crystal; space group; method; result
As4FO6Rb; P6/mmm; r2SCAN+rVV10; "distance between the nearest arsenic and oxygen atoms 1.80 Å; distance between the nearest rubidium and oxygen atoms 3.12 Å; distance between the nearest arsenic and fluorine atoms 3.49 Å"
Ca3LaGa2; Pmc21; DFT (r2SCAN); "distance between the nearest calcium and gallium atoms 3.07 Å; distance between the nearest lanthanum and gallium atoms 3.17 Å"
Al4CdMnSe8; P-4; r2SCAN+rVV10; "distance between the nearest aluminum and selenium atoms 2.40 Å; distance between the nearest manganese and selenium atoms 2.55 Å; distance between the nearest cadmium and selenium atoms 2.63 Å"
N5NbSr2W; Cmc21; DFT (r2SCAN); "distance between the nearest tungsten and nitrogen atoms 1.79 Å; distance between the nearest niobium and nitrogen atoms 1.82 Å; distance between the nearest strontium and nitrogen atoms 2.61 Å"
Br6CaRbSb; P312; r2SCAN+rVV10; "distance between the nearest antimony and bromine atoms 2.82 Å; distance between the nearest calcium and bromine atoms 2.88 Å; distance between the nearest rubidium and bromine atoms 3.37 Å"
Rb2Ga2Si3O10; C2; DFT (r2SCAN); "distance between the nearest silicon and oxygen atoms 1.61 Å; distance between the nearest gallium and oxygen atoms 1.82 Å; distance between the nearest rubidium and oxygen atoms 2.89 Å"
CuNb4C2S4; P3m1; r2SCAN+rVV10; "distance between the nearest copper and sulfur atoms 2.17 Å; distance between the nearest niobium and carbon atoms 2.22 Å; distance between the nearest niobium and sulfur atoms 2.49 Å"
MgMnCo; P4mm; DFT (r2SCAN); "distance between the nearest manganese and cobalt atoms 2.46 Å; distance between the nearest magnesium and cobalt atoms 2.62 Å; distance between the nearest magnesium and manganese atoms 2.82 Å"